{"formula": "BaMg2O3", "sg": "Immm", "xc": "rigid-ion Morse (force field)", "atomic volume [A^3/atom]": 13.3}
{"formula": "BaMg2AgZn", "sg": "I4mm", "case": "Au_Ag, 1 in 9", "xc": "r2SCAN+SOC", "substitution energy [eV]": -1.13}
{"formula": "Ru4CoNi3Al8", "sg": "I4/mmm", "xc": "PET-OMat-S (machine-learned potential)", "G_VRH [GPa]": 111.8, "Young's modulus (Voigt–Reuss–Hill average) [GPa]": 278.4, "maximum phonon frequency at Γ (simulation cell) [1/cm]": 453.0, "energy of mixing ΔE_mix (reference states: RuCoAl2 and RuNiAl2, both in space group P4/mmm) [meV per atom]": -7.529, "Voigt-Reuss-Hill Poisson ratio ν_VRH": 0.245, "longitudinal wave speed c_L in a polycrystal [km/s]": 6.894}
{"formula": "LiGdO2", "sg": "Pnma", "xc": "r2SCAN", "maximum local spin moment [μ_B]": 6.749}
{"formula": "Hf3Ru2Pd", "case": "(101) film, about 12 Å thick ({310} on the underlying cubic axes)", "xc": "PBEsol", "workfunction [eV]": 3.77}
{"formula": "wolframite-type NiMoO4", "case": "Ti_Mo, 1 in 8", "xc": "LDA", "remark": "not the ground state", "total spin moment m_s of the cell [μ_B]": 14.1, "maximum local spin moment [μ_B]": 1.439}
{"formula": "La10Ge3As3", "sg": "P31m", "case": "neutral V_La (next to 3 As, 3 Ge and 8 La), 48-atom cell, from the pure elements", "xc": "PET-OMAD-S (machine-learned potential)", "E_form [eV]": 0.82}
{"formula": "BSe", "sg": "R-3m", "case": "sheet, 1 layer", "xc": "r2SCAN+D3(BJ)", "CBM depth below vacuum [eV]": 2.62}